Simulation summary

tantalum(IV) selenide in P4<sub>2</sub>/mnm
functional: PBEsol
D(E) averaged from about 0.2 eV below to about 0.2 eV above E<sub>F</sub>: 0.508 states/eV per atom

ZrRuCoAl in F-43m
functional: r²SCAN
D(E) averaged from about 0.2 eV below to about 0.2 eV above E<sub>F</sub>: 0.079 states/eV per atom
modulus of rigidity (Hill average): 107.9 GPa
VRH Young's modulus: 273.0 GPa
c<sub>11</sub>: 333.9 GPa
c<sub>12</sub>: 131.1 GPa
c<sub>13</sub>: 116.4 GPa

TaV<sub>2</sub> in Cmmm, uniaxially strained by +0.8% along [100]
functional: r²SCAN
D(E) averaged from about 0.2 eV below to about 0.2 eV above E<sub>F</sub>: 1.525 states/eV per atom
strain energy per atom: 0.457 meV per atom
σ (uniaxial, tension positive): 0.983 GPa

ordered Pt<sub>2</sub>Ge<sub>0.5</sub>Si<sub>0.5</sub> in P4/mmm
functional: PBEsol+SOC
D(E) averaged from about 0.2 eV below to about 0.2 eV above E<sub>F</sub>: 0.278 states/eV per atom

CaAg<sub>2</sub>Si<sub>2</sub> in I4/mmm
functional: r²SCAN+rVV10
D(E) averaged from about 0.2 eV below to about 0.2 eV above E<sub>F</sub>: 0.265 states/eV per atom

AsSb<sub>5</sub> in Cm, under biaxial strain of -2.4% in the (001) plane, other dimensions fixed
functional: r²SCAN+D3(BJ)
D(E) averaged from about 0.2 eV below to about 0.2 eV above E<sub>F</sub>: 0.089 states/eV per atom
strain energy per atom: 8.874 meV per atom
⟨σ<sub>∥</sub>⟩ (tension positive): -1.929 GPa

Ta<sub>3</sub>NbW<sub>2</sub>Co<sub>2</sub> in Pmm2, in the Ta<sub>3</sub>NbW<sub>2</sub>Ru<sub>2</sub> lattice
functional: LDA
D(E) averaged from about 0.2 eV below to about 0.2 eV above E<sub>F</sub>: 0.983 states/eV per atom
largest atomic spin magnetic moment: 0.001 μB

LuZrN<sub>2</sub> in P4/mmm
functional: AM05
D(E) averaged from about 0.2 eV below to about 0.2 eV above E<sub>F</sub>: 0.215 states/eV per atom
average Fermi velocity: 9.307 10⁵ m/s
modulus of rigidity (Hill average): 172.1 GPa
VRH Young's modulus: 412.3 GPa
c<sub>11</sub>: 445.3 GPa
c<sub>12</sub>: 146.2 GPa

W2TiS6 in P-6m2
functional: rVV10
D(E) averaged from about 0.2 eV below to about 0.2 eV above E<sub>F</sub>: 0.214 states/eV per atom

Nb<sub>2</sub>Mo<sub>5</sub>Co in Pmmm
functional: PBEsol
D(E) averaged from about 0.2 eV below to about 0.2 eV above E<sub>F</sub>: 0.650 states/eV per atom
spin polarization near the Fermi level: -5.93 %
modulus of rigidity (Hill average): 100.2 GPa
VRH Young's modulus: 264.7 GPa
largest atomic spin magnetic moment: 1.250 μB
ν (Hill average): 0.321

In2Ga2AsSb3 in R-3m, -2.25% uniaxial strain along [0001]
functional: LDA
remark: doubtful
D(E) averaged from about 0.2 eV below to about 0.2 eV above E<sub>F</sub>: 0.598 states/eV per atom

PtPd6Cu in P4/mmm
functional: PBEsol
D(E) averaged from about 0.2 eV below to about 0.2 eV above E<sub>F</sub>: 1.694 states/eV per atom